When In3Ga2AlP4Sb2 (Cm) is calculated with r²SCAN, the mean nearest-neighbour (NN) distance of indium for a coordination number of 4 is 2.613 Å and the mean nearest-neighbour (NN) distance of gallium for a coordination number of 4 is 2.496 Å.
We ran HSE06 on Ga_W (site 1 of 2) in monoclinic WO3 (P21/c) (1 in 8) and found that its theoretical E_LUMO − E_HOMO is 1.453 eV, its net spin magnetic moment per cell is 3 Bohr magnetons and its highest spin moment of any atom is 0.806 Bohr magnetons.
We ran PBEsol on Al_Ti in Ag2Cu2TiS4 (I-42m) (1 in 4) (remark: doubtful) and found that its net spin magnetic moment per cell is 0.248 Bohr magnetons and its highest spin moment of any atom is 0.022 Bohr magnetons.
When Nb2WSiGe (Pmc21) is calculated with HSE06, the density of electronic states g(E) within roughly 0.4 eV on either side of the Fermi level is 0.452 states/eV per atom and the mixing enthalpy with respect to P4/mbm Nb2WSi2 and P4/mbm Nb2WGe2 is 0.187 meV/atom.
When Fe5Ni7 (C2/m) is calculated with PBEsol (remark: without LO-TO splitting), the highest Γ-point phonon frequency is 305 cm^-1.
We ran r²SCAN on Ga_Pt (site 2 of 3) in Sr2Pt4NiGe3 (P-4m2) (25% Ga) and found that its density of electronic states g(E) within roughly 0.4 eV on either side of the Fermi level is 0.643 states/eV per atom.
When a freestanding sheet of CaTlTeI (R3m) (1 layer) is calculated with r²SCAN (remark: doubtful), the ionization energy is 6.3 eV.
When Sr3NiAg (C2/m) is calculated with PBEsol, the lowest Γ-point phonon frequency excluding acoustic modes (imaginary reported as negative) is 15.77 cm^-1.
When Al_Ir^0 in IrRh4Al5 (P4/mmm) (40-atom cell, from the pure elements) is calculated with r²SCAN+SOC (remark: doubtful: it includes the strain energy of another functional's geometry), the defect formation enthalpy ΔH_f is 2.5 eV.
We ran PBEsol on H4Mn2P2SO9 (P1) (close pair) (remark: not the ground state) and found that its net spin magnetic moment per cell is 16 Bohr magnetons, its highest spin moment of any atom is 3.329 Bohr magnetons and its binding energy E_b of the defect pair (negative for attraction) is 0.110 eV.
When Ga6S6Te2Se (C2/m) is calculated with rev-vdW-DF2, the density of electronic states g(E) within roughly 0.4 eV on either side of the Fermi level is 0.254 states/eV per atom.
When a freestanding sheet of TeAsCl (P63mc) (5 layers) is calculated with HSE06+D3(BJ) (remark: doubtful), the vacuum work function is 7.7 eV.
When VCoGe (Pnma) is calculated with HSE06, the theoretical electronic band gap is 0.0 eV.
We ran PET-OMAD-S (machine-learned potential) on As_Ge in BaPd3Ge (Imma) (1 in 6) and found that its substitutional energy is -0.1 eV.
We ran PBEsol on a NaICl2(10-10) slab (P63/mmc) (11.4 Å film) and found that its theoretical minimum direct energy gap is 1.343 eV.
When a SnGe2(001) slab (Imma) (12.0 Å film, hydrogen-capped) is calculated with optB88-vdW, the CBM depth below vacuum is 4.4 eV.
When ordered W0.5Mo0.5 (Fd-3m) is calculated with HSE06 (remark: doubtful: it includes the strain energy of another functional's geometry), the formation energy per atom is 0.0 eV per atom.
When Cu_Pt^0 (next to 8 Al and 2 Ir) in IrPt2CuAl8 (C222) (36-atom cell) is calculated with HSE06, the density of electronic states g(E) within roughly 0.4 eV on either side of the Fermi level is 0.343 states/eV per atom.
We ran HSEsol on a MnP-type RhSb(001) slab (15.8 Å film) and found that its vacuum work function is 4.8 eV.
When Ge_Ag^0 in Ba4AgGe (C2/c) (24-atom cell, from the pure elements) is calculated with r²SCAN (remark: doubtful: it includes the strain energy of another functional's geometry), the defect formation enthalpy ΔH_f is -1.3 eV.
We ran LDA on Mg2GeO4 (Pbam) (remark: doubtful: it includes the strain energy of another functional's geometry) and found that its formation energy per atom is -2.6 eV per atom.
When the (110) surface of Mg2NiCu (Fm-3m) (4.3 Å film) is calculated with optPBE-vdW, the vacuum work function is 3.6 eV.
When the (11-20) surface of Sc4SnBiN2 (P-6m2) (8.3 Å film) is calculated with r²SCAN, the surface energy per unit area is 1.2 J m⁻².
We ran OFR2 on Mn2Pd3Ag4Au2 (C2/m) and found that its net magnetization is 0.8 μ_B/atom.
We ran r²SCAN on Zr3Ir2RhIn3 (P-62m) and found that its a-axis lattice constant is 7.680 Å, its unit-cell edge length c is 3.315 Å, its ρ is 10.84 g cm⁻³, its average nearest-neighbor distance is 2.777 Å and its mean nearest-neighbour (NN) distance of zirconium for a coordination number of 13 is 3.070 Å.
We ran r²SCAN+D3(BJ)-ATM on V_Pd^0 (site 1 of 3) in Pd5Sn (Cmmm) (36-atom cell) and found that its density of electronic states g(E) within roughly 0.4 eV on either side of the Fermi level is 0.641 states/eV per atom.
When V_Sr^0 (next to 3 La, 12 Pt and 1 Sr) in Sr3LaPt8 (Cm) (36-atom cell, from the pure elements) is calculated with PBEsol, the defect formation enthalpy ΔH_f is 1.8 eV.
We ran PBEsol on Fe_Ni (6-fold site) in HfNiAl (P-62m) (1 in 9) and found that its substitutional energy is 0.9 eV.
When Ir4Co (R-3m) is calculated with r²SCAN, the density of electronic states g(E) within roughly 0.2 eV on either side of the Fermi level is 0.922 states/eV per atom, the spin polarization around the Fermi energy is -16.06 %, the polycrystalline shear modulus in the Voigt-Reuss-Hill approximation is 203.3 GPa, the polycrystalline Young's modulus (Hill) is 507.5 GPa, the elastic tensor component C11 is 665.0 GPa and the elastic tensor component C12 is 200.5 GPa.
We ran PBEsol on a NiGe4(101) slab (P4/nbm) (3.8 Å film) and found that its surface energy per unit area is 0.8 J m⁻².
We ran PBEsol+D3(BJ) on Se_P (site 3 of 3) in In6GaP7 (R3) (1 in 14) and found that its theoretical largest energy gap near the Fermi level is 0.512 eV and its theoretical E_LUMO − E_HOMO is 0.000 eV.
When Mn3Fe3Sn2 (Pm) is calculated with PBEsol, the volume per atom is 13 Å3/atom.